When Al8Cu4Er(110) surface [I4/mmm] (terminated by 2 Al over 2 Al and 2 Cu) is calculated with DFT-r2SCAN, the work function is 4.4 eV.
When a H_i center in Ga2AgAsSe2 [I-4m2] (optimal growth conditions for forming the defect) is calculated with r2SCAN+rVV10 with HSE06 band edges (remark: further charges may be stable), the formation energy with Fermi level in mid gap is 1.49 eV.
We ran DFT-r2SCAN on V2TaMnO8 [Cmmm] and found that its computed band gap is 0.1 eV.
When a random substitutional alloy of CuAgO [Pn-3m] is calculated with DFT-r2SCAN (remark: The cell didn't keep the structure that is given, since it was strained by 7%, so its values are those of a distorted form), the volume is 15 Å³/atom.
When AuCuSc(110) surface [I4mm] (terminated by AuCuSc over AuCuSc) is calculated with DFT-r2SCAN, the outer atoms move out from slab middle (Sc) is 0.07 Å, the outer atoms move out from slab middle (Cu) is -0.14 Å and the outer atoms move out from slab middle (Au) is -0.07 Å.
When Ba on Au's site in AuAlSe2 [Ibam] (in the growth that favours it most) is calculated with r2SCAN+rVV10 with HSE06 band edges, the formation energy with Fermi level at valence band top (charge +1) is 2.26 eV and the formation energy with Fermi level at valence band top (charge -1) is 4.80 eV.
When zinc telluride [F-43m] is calculated with r2SCAN+rVV10 with HSE06 band edges, the p type limit above valence band is -0.62 eV and the n type limit below conduction band is 0.52 eV.
We ran r2SCAN with HSE06 band edges on a F_S center in spinel MgY2S4 (optimal growth conditions for forming the defect) (remark: further charges may be stable) and found that its formation energy with Fermi level at valence band top (charge +1) is -1.63 eV and its formation energy with Fermi level at valence band top (charge 0) is 1.10 eV.